harmonic transition-state theory on rev-vdW-DF2 gives the reaction Ti(CH3NCH2)(N(CH3)2)3* → Ti(N(CH3)2)3* + CH3NCH2* on Si-terminated C49-TiSi2(021) (axes a < c < b) (remark: this method missed its lab check on barriers; the saddle has no imaginary mode on a rigid slab; the barrier may be too low, as DFT didn't follow the whole path) a log10(k$_{f}$/s⁻¹) at 200 °C of -0.5, a log10(k$_{f}$/s⁻¹) at 300 °C of 1.8, a log10(k$_{f}$/s⁻¹) at 400 °C of 3.4 and a log10 of the backward rate constant in site⁻¹ s⁻¹ at 300 °C and unit coverages of -0.3.
harmonic transition-state theory on rev-vdW-DF2 predicts that the formation of surface-bound EtCp and one O adatom from the adsorbed ring species cyclo[C(CH$_{2}$CH$_{3}$)(O)CHCHCHCH] on Ru(0001) (remark: this method missed its lab check on barriers) has a log10(k$_{f}$/s⁻¹) at 200 °C of 11.9, a log10(k$_{f}$/s⁻¹) at 300 °C of 12.1, a log10(k$_{f}$/s⁻¹) at 400 °C of 12.3 and a log10 of the backward rate constant in site⁻¹ s⁻¹ at 300 °C and unit coverages of -1.7.
harmonic transition-state theory on r2SCAN+rVV10//rev-vdW-DF2 gives *AlH(CH$_{3}$)$_{2}$F → *Al(CH$_{3}$)$_{2}$F + *H on the Al/Ir-terminated IrAl(110) facet (remark: the same calculation in rev-vdW-DF2 missed its lab check on barriers; a bond is so stretched that an adsorbate may be little more than its pieces) a log10(k$_{f}$/s⁻¹) at 200 °C of 12.1, a log10(k$_{f}$/s⁻¹) at 300 °C of 12.3 and a log10(k$_{f}$/s⁻¹) at 400 °C of 12.5.
harmonic transition-state theory on rev-vdW-DF2 predicts that the reaction Zn(C2H5)* + H* → Zn* + C2H6* on Cu(111) (remark: this method missed its lab check on barriers) has a 200 °C forward rate constant per site at unit coverages, log10(k/s⁻¹) of -2.0, a 300 °C forward rate constant per site at unit coverages, log10(k/s⁻¹) of 0.6, a 400 °C forward rate constant per site at unit coverages, log10(k/s⁻¹) of 2.5 and a log10 of the backward rate constant in site⁻¹ s⁻¹ at 300 °C and unit coverages of -2.8.